First-principles data

crystal  space group  case  functional  remark  result
monoclinic HfO2  -  native O interstitial paired with W incorporated on the Hf sublattice, charge +1, spin 1/2, about C1 symmetry, nucleus: Hf with 7 O at 2.05 to 2.27 Å, 3.05 Å from the atom with the most spin  HSE06  this charge is never the stable one; the isotropic part lacks core polarization  ¹⁷⁷Hf HFC principal value A_ii (lowest in magnitude) -10.1 MHz; ¹⁷⁷Hf A-tensor eigenvalue of intermediate magnitude -10.6 MHz; ¹⁷⁷Hf HFC principal value A_ii (greatest in magnitude) -11.4 MHz
α-BeO  -  B incorporated on the Be sublattice, charge -1, atom: O with 1 B at 1.53 Å and 3 Be at 1.62 to 1.81 Å, 1.5 Å from the defect  PBEsol ΔSCF on r2SCAN geometries  such values missed their lab check  E_B(O 1s) − E_B(O 1s, perfect crystal) -0.57 eV
α-cristobalite SiO2(101) surface with 4.9 single silanol groups per nm²  -  C atom (in C5H14OSbSeSi; bonded to 2 H, O and C) of the adsorbed product of the step O-Sb(OEt)2* + Se(SiMe3)2 → O-Sb(OEt)(Se(SiMe3))* + SiMe3(OEt) (earlier: Sb(OEt)3 binds at O-H and loses OEt as EtOH), coverage = 0.61/nm2  r2SCAN ΔSCF on r2SCAN+rVV10 geometries  not checked against measurements; the product may have lower forms  initial-state part of the C 1s shift (relative to C bonded to 2 H, O and C in gaseous Sb(OEt)3) 0.70 eV
lone Y adatom on TiN(111) with a complete NH adlayer where the next N atoms would sit  -  -  r2SCAN+rVV10  it has partly or wholly broken a bond of the surface; an idealized termination  distance to the closest H atom at the energetically most favorable site 2.08 Å; adatom height at the lowest-energy site, relative to the outermost atom of the clean surface 0.50 Å; Bader charge in the ground-state adsorption site 2.01 e; absolute Hirshfeld spin moment of the adatom at its most stable site 0.00 Bohr magnetons
a free-standing (0001) film of 6 cation layers cut from wurtzite (P63mc) ZnO  -  2×2 cell, with 3 × (Cl⁻ added on the positive face and H⁺ added on the negative face) per 36 Å² cell  LDA on r2SCAN+rVV10 geometries  not checked against measurements; unsure, as the film's gap is nearly or fully closed in r2SCAN+rVV10; includes the effect of the field from its faces' net charge; the bare film is only metastable  reaction energy relative to the bare film per pair of charges added to the surfaces, with uptake of HCl (negative if favorable) -2.020 eV
I_ad on free-standing ML 2H-MoTe2  -  -  HSE06  a further charge may be stable  maximum stable charge state 1 e; lower end of the range of stable charges -1 e
gaseous SCl2  -  name: sulfur dichloride  binary-encounter-Bethe (BEB) theory on G0W0 levels//ωB97X-D3(BJ)  not checked against measurements  k_iz (Maxwellian, T_e = 2 eV) 2.7e-16 m³/s; k_iz (Maxwellian, T_e = 3 eV) 2.2e-15 m³/s; k_iz (Maxwellian, T_e = 5 eV) 1.5e-14 m³/s; k_iz (Maxwellian, T_e = 10 eV) 7.6e-14 m³/s
beta-Si3N4  P6_3/m  Pd incorporated on the Si sublattice, +1 charge state, S = 1/2, symmetry close to Cs  PBEsol on HSE06 geometries  -  N↑ − N↓ summed over all N atoms 0.63 electrons; N↑ − N↓ summed over all Pd atoms 0.33 electrons; N↑ − N↓ summed over all Si atoms 0.04 electrons
ceria (CeO2)  -  B in an interstitial position  r2SCAN  -  Bader charge of the B atom in charge state +3 2.37 e
a-SiO2 (1 OH per 6 Si, Si36O75H6 supercell)  -  one NO molecule, at the migration bottleneck of one glass model, centred 2.35 Å from the nearest atom before gas insertion, tightest contact 2.58 Å from guest N to host O  r2SCAN on r2SCAN+rVV10 geometries  not checked against measurements; the glass is a bond-switching model; the search can miss sites where the gas takes an electron or reacts  permeation barrier (highest point on the lowest-barrier path through the glass, relative to the free gas) 0.31 eV; activation energy for diffusion, from the most stable site to the top of the easiest path through the glass 0.48 eV
cubic ZnS  -  Co incorporated on the Zn sublattice, spin state with total moment 3 μB for defect charge 0 and 2 μB for defect charge -1  DD-r2SCAN  such values missed their lab check  Franck–Condon relaxation energy in charge state 0 after a vertical transition from charge state -1 0.28 eV; mean number of phonons emitted (Huang–Rhys factor) on relaxing in charge state 0 from the charge -1 geometry 12; effective mode energy in charge state 0, one-dimensional 0/-1 configuration coordinate 20 meV; Franck–Condon relaxation energy in charge state -1 after a vertical transition from charge state 0 0.27 eV; mean number of phonons emitted (Huang–Rhys factor) on relaxing in charge state -1 from the charge 0 geometry 11; effective mode energy in charge state -1, one-dimensional 0/-1 configuration coordinate 19 meV
LiF surface with (100) orientation  -  ligand transfer F* + Htfac → tfac* + HF (tfac = trifluoroacetylacetonate), which hands tfac to a top Li atom (originally bonded to 5 F), 1.18 nm^2 surface supercell  rev-vdW-DF2//r2SCAN+rVV10  not checked against measurements  adsorption energy E_ads prior to reaction, with negative values for exothermic adsorption -0.51 eV; reaction energy to the adsorbed products, referenced to the separated reactants, excluding desorption 1.17 eV
CuAu-I GaAlAs2  -  Re incorporated on the Al sublattice, ordered alloy  DD-RSH-CAM  a charge may not be stable  most positive stable charge state 2 e
hexagonal wurtzite ZnO(0001) slab between the Hf-terminated (111) surfaces of two HfN electrodes shorted together  -  single-domain film of 8 cation layers, rocksalt HfN strained to the film lattice  RPBE on r2SCAN+rVV10 geometries  the same calculation in r2SCAN+rVV10 missed its lab check; an interface reacted; sensitive to the k-mesh; a band edge is near the Fermi level in r2SCAN+rVV10, so carriers may spill into the film; includes any change in the interface's bonding  change in the interfacial barrier E_C − E_F on ferroelectric switching (P away from minus toward the electrode) 0.18 eV
bare Mo(110)  -  band of the bend of NH bonded to two Mo and N (the higher in wavenumber of 2 such; one mode per cell) at the reacting site after the step N2H4 → NHNH2* + H* (N2H4 dissociates at a bond to H), 1.1 nm² cell  r2SCAN+rVV10  not checked against measurements; the product may have lower forms  IR intensity per cell with the field normal to the surface 0.0 km/mol
HfO2 over a SiO2 interfacial layer on Si(110)  -  Si dangling bond (backed by three Si, a centre of the Pb family) near the interface, 0.8 Å into the Si from interface 4, the lower (110) face of Si against SiO2, total charge 0, reaction: Si• + H2 → Si-H + H  r2SCAN+rVV10  one path at one site in one model; the released atom ends up bonded, not free; the same calculation in HSE06 missed its lab check  forward reaction barrier 0.55 eV; reverse barrier 0.56 eV; reaction energy, ΔE -0.02 eV
amorphous In-Ga-Zn oxide (In:Ga:Zn = 2:1:2)  -  O atom (bonded to 2 In and 1 Zn; 2.67 Å from the defect) at an O vacancy holding two H (charge 0; as two H on metals; the missing O was bonded to 3 In and 1 Zn; nearest metals In at 2.0 Å, Zn at 2.1 Å, In at 2.2 Å, In at 2.3 Å and Zn at 3.6 Å)  r2SCAN  such values missed their lab check; a learned potential made the glass  NQCC C_Q for ¹⁷O 6.05 MHz; quadrupole asymmetry parameter η 0.36
Sn segregated at the Σ9 (221)[1-10] symmetric tilt grain boundary in fcc Rh  -  A = 0.87 nm² per solute  PBEsol  the same calculation in r2SCAN missed its lab check  minimum segregation energy over all sites, relative to a substitutional site in bulk Rh (negative if bound) -0.29 eV
alpha-quartz GeO2  P3_121  B incorporated on the Ge sublattice, spin state with total moment 1 μB for defect charge 0 and 0 μB for defect charge -1  HISS  such values missed their lab check  E_em for electron capture at q = 0 (vertical, if radiative) 1.71 eV; vertical photoionisation energy for electron release from charge state -1 5.70 eV; E_em for hole capture at q = -1 (vertical, if radiative) 1.22 eV; vertical photoionisation energy for hole release from charge state 0 5.20 eV
gaseous GeMeBr3  -  name: tribromo(methyl)germane  binary-encounter-Bethe (BEB) theory on G0W0 levels//ωB97X-D3(BJ)  not checked against measurements  k_iz (Maxwellian, T_e = 2 eV) 5.3e-16 m³/s; k_iz (Maxwellian, T_e = 3 eV) 4.6e-15 m³/s; k_iz (Maxwellian, T_e = 5 eV) 3e-14 m³/s; k_iz (Maxwellian, T_e = 10 eV) 1.5e-13 m³/s
bixbyite-phase In2O3 (111) surface after fluorination (3.4 × 10¹⁴ bridging F atoms/cm²)  -  C atom (in C3H9Si; bonded to 3 H and Si; one of 3 alike) of reacted SiMe3Cl (split into C3H9FSi (with F from the slab, with no bond to the surface) and Cl (on In)), coverage = 0.56/nm2  r2SCAN ΔSCF on r2SCAN+rVV10 geometries  not checked against measurements; other products may be lower  ΔE_B(C 1s) relative to C bound to one Si and 3 H in gaseous (CH3)3SiCl -0.31 eV; initial-state C 1s binding energy shift vs. C bonded to 3 H and Si in gas-phase SiMe3Cl 0.68 eV; final-state (screening) part of the C 1s shift relative to C bonded to 3 H and Si in gaseous SiMe3Cl -0.99 eV
amorphous ZrB2 with one Zr atom replaced by La  -  site average  PBEsol on r2SCAN geometries  not checked against measurements; a learned potential made the glass  E_sub (vs. bulk La and bulk Zr) 1.93 eV
the aqueous cleavage of the Si-N bond of SiF3-NHSi(CH3)3 (a cluster model of SiCN) by water (helped by H3PO4)  -  3 further explicit waters, etchant at 1 mol/L, associative path  r2SCAN-D4/SMD//B3LYP-D4  this method missed its lab check; ωB97M-V's Si-N barriers are far below those from measured etch rates  effective activation Gibbs energy at 25 °C (maximum rise above the lowest preceding minimum, reactants included) 53.5 kJ/mol; log10 of the reaction rate per bond in 1/s from the Eyring equation at 25 °C with 1 M etchant 3.4
Pd at the coincidence interface of Mo(110) with N-terminated TiN(111)  -  one solute atom per 0.98 nm², matched at 14:13 surface cells, rotated by 0.8°, TiN strained by 0.2% and -2.7%  RPBE  not checked against measurements; an idealized interface, with no sites tried inside the TiN  minimum segregation energy over all sites, relative to a substitutional site in bulk Mo (negative if bound) -0.74 eV
(001)Si/Si2N2O structure  -  Si atom (bonded to 1 O at 1.67 Å and 3 N at 1.69 to 1.71 Å; 1.6 Å from the defect's centre; 1.4 Å into the amorphous Si2N2O from the interface) at an N vacancy (charge +1; 0.7 Å into the amorphous Si2N2O from the interface) in a stack  PBEsol ΔSCF on HSE06 geometries  atoms' shifts narrowly missed their lab check; one small model of the interface; atoms move off their sites; the frozen core made Si's shifts 12% too large in test molecules  Si 2p CLS vs. the same atom with the defect absent 0.47 eV; Si 2p initial-state shift referenced to the same atom without the defect 0.40 eV; Si 2p chemical shift due to final-state effects, relative to the same atom in the defect-free system 0.07 eV
bare rutile SnO2(110)  -  ordered monolayer of the alcohol C4H10O (R-OH → RO* + H*, R = butyl, H* on a surface anion), coverage 3.11 molecules nm⁻², 2 per surface cell  rev-vdW-DF2  this kind of calculation missed its lab check; sensitive to the slab's thickness; such changes were mostly too negative  coating-induced work function change Δφ from the vacuum level shift under flat-band conditions -1.27 eV
Y-substituted Pbca Hf0.5Zr0.5O2 (antipolar orthorhombic), Y/(all cations) = 12.5%, compensating O vacancy site fraction = 3.12%  -  Hf14Zr14Y4O62 SQS supercell, one configuration, matched to the polar phase's (111) plane at -2% biaxial strain, own lowest-energy orientation  HSE06 on r2SCAN+rVV10 geometries  not checked against measurements  E_HOMO − E_HOMO(polar Pca2_1 film), anion-aligned -0.07 eV; CBM relative to the polar Pca21 film's CBM, anion-aligned 0.03 eV
Tb-doped orthorhombic Pbcn HfO2 with 6.25% of cation sites doped and charge-compensating O vacancies on 1.56% of O sites  -  σ = 0, single SQS configuration, Hf30Tb2O63  r2SCAN+rVV10  not checked against measurements  energy relative to the polar orthorhombic Pca2_1 phase 88.4 meV per formula unit
reaction TaCp(CO)4* → TaCp(CO)3* + CO* on N-terminated ε-TaN(10-11)  -  -  rev-vdW-DF2  -  length of the breaking Ta-C bond in the transition state 2.82 Å; imaginary frequency of the transition state (magnitude, rigid slab) 20 cm-1; net Bader charge of the adsorbate at the transition state -1.59 e; ZPE(TS) − ZPE(reactant state) 0.00 eV
prereaction complex for gas-phase formation of NbF3I2 and HF from NbF4I and HI by protonolysis  -  spin singlet  ωB97X-D3(BJ)  -  d(H–F) for the bond formed by the reaction 2.89 Å; bond order (Mayer) of the H–F bond formed on going from reactants to products 0.00
amorphous In-Ga-Zn oxide (In:Ga:Zn = 1:3:6)  -  O atom (bonded to 1 In and 2 Zn; 3.76 Å from the defect) at an O vacancy holding one H (charge +1; as H on metal; the missing O was bonded to 4 Zn; nearest metals Zn at 2.0 Å, Zn at 2.0 Å, Zn at 2.9 Å, Zn at 2.9 Å and Zn at 3.3 Å)  r2SCAN  not checked against measurements; a learned potential made the glass; without the cell's charged background, about 0.2 eV higher per unit of positive charge; with the core hole its sign may differ  initial-state O 1s core-level binding energy shift relative to the O average in the defect-free film -0.33 eV; defect-induced initial-state shift in the O 1s binding energy of the same atom 0.04 eV
OH⁻-mediated Si–N bond breaking in the SiF3-NHSiH3 cluster model of silicon nitride in water  -  explicit solvation by 2 further H2O, 1 mol dm⁻³ etchant, by an associative mechanism  ωB97M-V/C-PCM//B3LYP-D4  this method missed its lab check; the change with temperature is unreliable; ωB97M-V's Si-N barriers are far below those from measured etch rates  log10 of the reaction rate per bond in 1/s from the Eyring equation at 80 °C with 1 M etchant 3.3